1. La$_{4}$PSeS$_{2}$ [P2/m, no. 10]: r2SCAN+rVV10 V/N 26.5 Å³ per atom
2. KSr$_{2}$PuO$_{6}$ [P2$_{1}$/c, no. 14]: r²SCAN V/N 16.3 Å³ per atom
3. Cu$_{5}$Zn$_{5}$Ga$_{2}$ [R$\bar{3}$m, no. 166]: r²SCAN V/N 13.7 Å³ per atom
4. Mg$_{3}$IrGa$_{3}$Ge$_{2}$ [P$\bar{6}$2m, no. 189]: r²SCAN V/N 17.5 Å³ per atom
5. SrBiCoRuO$_{6}$ [Pc, no. 7]: r2SCAN+U V/N 12.4 Å³ per atom
6. InGaBi [P2$_{1}$/m, no. 11]: r2SCAN+rVV10 V/N 25.9 Å³ per atom
7. Zr$_{3}$PdPt$_{2}$In$_{2}$Al [Amm2, no. 38]: r²SCAN V/N 18.9 Å³ per atom
8. Sr$_{2}$SnBiAs [P2$_{1}$/m, no. 11]: r2SCAN+rVV10 V/N 34.8 Å³ per atom